With rev-vdW-DF2, we obtain for the band of the antisymmetric deformation of CH3 bonded to Mo and Si (the higher in wavenumber of 2 such; 2 modes per cell) at the reacting site after the step SiHMe3 → SiMe3* + H* on bare Mo(110) (1.1 nm² cell) (remark: not checked against measurements; the product may have lower forms) an IR intensity per cell from the dynamic dipole normal to the surface of 0.3 km/mol.
With PBEsol, we obtain for the band of the Mo-Cl stretch of Cl bonded to Mo (mixed with the skeletal bend at Mo bonded to Cl and three O; one mode per cell) at the reacting site before the step O-H* + O-MoO2Cl* → (O)2MoO2* + HCl (earlier: MoO2Cl2 binds at O-H and loses Cl as HCl) on Si(100)-(2×1), with one OH and one H on each dimer, and every OH on the same side of the row (1.2 nm² cell) (remark: not checked against measurements; another conformer than in r2SCAN+rVV10; rough, from few k-points) an in-plane IR intensity per cell (x + y) of 58 km/mol.
With PBEsol, we obtain for the band of the O-H stretch of weakly hydrogen-bonded OH bonded to Si (one mode per cell) at the reacting site after the step O-H* + O-Hf(NEtMe)3* → (O)2Hf(NEtMe)2* + HNEtMe (earlier: Hf(NEtMe)4 binds at O-H and loses NEtMe as HNEtMe) on amorphous SiO2 with 4.1 OH per nm² (1.5 nm² cell) (remark: not checked against measurements; one small patch, and a learned potential made the glass; the product may have lower forms) an IR intensity per cell from the dynamic dipole normal to the surface of 0.0 km/mol.
With r2SCAN+rVV10, we obtain for the band of the symmetric C-H stretch of CH2 bonded to C and Ga (one mode per cell) at the reacting site after the step O-H* + GaEt3 → O-GaEt2* + C2H6 on hydroxylated m-HfO<sub>2</sub>(-111) (2.3 terminal OH and 2.3 μ-OH per nm²) (1.3 nm² cell) (remark: not checked against measurements; the product may have lower forms) an IR intensity per cell from the dynamic dipole normal to the surface of 0.5 km/mol.
With PBEsol, we obtain for the band of the rock of CH3 bonded to N (the 2nd highest in wavenumber of 3 such; 2 modes per cell) at the reacting site before the step N-Hf(NH2)(NMe2)2* + NH3 → N-Hf(NH2)2(NMe2)* + HNMe2 (earlier: Hf(NMe2)4 binds at N-H and loses NMe2 as HNMe2, then NH3 replaces the grafted group's NMe2 with NH2, releasing HNMe2) on β-Si<sub>3</sub>N<sub>4</sub>(0001) with 6.0 NH<sub>2</sub>/nm² and 6.0 NH/nm² (1.5 nm² cell) (remark: not checked against measurements; rough, from few k-points) an in-plane IR intensity per cell (x + y) of 11 km/mol.
Calculations on the band of the symmetric C-H stretch of CH3 bonded to three Rh (one mode per cell) at the reacting site after the step InMe3 → InMe2* + Me* on bare Rh(111) surface (1.0 nm² cell) with r2SCAN+rVV10 (remark: not checked against measurements; the product may have lower forms) yield an IR intensity per cell from the dynamic dipole normal to the surface of 0.0 km/mol.
Calculations on the band of the O-H stretch of hydrogen-bonded OH bonded to Sn (one mode per cell) at the reacting site after the step O-SnMe3* + H2O → O-SnMe2(OH)* + CH4 (earlier: SnMe4 binds at O-H and loses Me as CH4) on amorphous InGaZnO<sub>4</sub> with a surface OH density of 6.9 nm⁻² (1.2 nm² cell) with PBEsol (remark: not checked against measurements; one small patch, and a learned potential made the glass; another conformer than in r2SCAN+rVV10; the product may have lower forms) yield an IR intensity per cell from the dynamic dipole normal to the surface of 19 km/mol.
With PBEsol, we obtain for the band of the C-C stretch of CH3 bonded to C (mixed with the rock of CH3 bonded to C; the higher in wavenumber of 2 such; 3 modes per cell) at the reacting site after the step Si-H* + Hf(NEtMe)4 → Si-Hf(NEtMe)3* + HNEtMe on hydrogen-terminated Si<sub>0.5</sub>Ge<sub>0.5</sub>(100) (2×1 reconstruction, one hydrogen atom at each end of every dimer) (1.2 nm² cell) (remark: not checked against measurements; one random arrangement of the alloy; the product may have lower forms) an IR intensity per cell from the dynamic dipole normal to the surface of 0.8 km/mol.
Calculations on the band of the symmetric C-H stretch of CH3 bonded to C (2 modes per cell) at the reacting site after the step ZnEt2 → ZnEt* + Et* on bare Ru(0001) surface (1.0 nm² cell) with rev-vdW-DF2 (remark: not checked against measurements; the product may have lower forms) yield an IR intensity per cell from the dynamic dipole normal to the surface of 18 km/mol.
With r2SCAN+rVV10, we obtain for the band of the bend of CH bonded to two C and Ir (mixed with the C-C stretch of CH bonded to two C and Ir; bend of CH bonded to two C and Pt; the 4th highest in wavenumber of 6 such; one mode per cell) at the reacting site after the step Pt(MeCp)Me3 → Pt(MeCp)Me2* + Me* on bare Ir(111) surface (1.0 nm² cell) (remark: not checked against measurements; other bonds also changed, which the equation doesn't show; the product may have lower forms) an IR intensity per cell from the dynamic dipole normal to the surface of 0.0 km/mol.
Calculations on the band of the Hf-O stretch of O bonded to Al and Hf (mixed with the antisymmetric Al-O stretch of O bonded to three Al and Hf; Al-O stretch of O bonded to three Al and Hf; one mode per cell) at the reacting site after the step HfCl3* → HfCl2* + Cl* (earlier: HfCl4 dissociates at its bond to Cl) on pristine α-Al<sub>2</sub>O<sub>3</sub>(0001) (1.4 nm² cell) with PBEsol (remark: not checked against measurements; other bonds also changed, which the equation doesn't show; the product may have lower forms; less sure, as it couples to atoms that were held; rough, from few k-points) yield an in-plane IR intensity per cell (x + y) of 360 km/mol.
Calculations on the band of the bend of SH bonded to Ge (mixed with the rock of CH3 bonded to Si; one mode per cell) at the reacting site after the step S-H* + SiMe3(NMe2) → S-SiMe3* + HNMe2 on Ge(100)-(2×1), with one SH and one H on each dimer, and every SH on the same side of the row (1.3 nm² cell) with rev-vdW-DF2 (remark: not checked against measurements; the product may have lower forms) yield an IR intensity per cell from the dynamic dipole normal to the surface of 0.8 km/mol.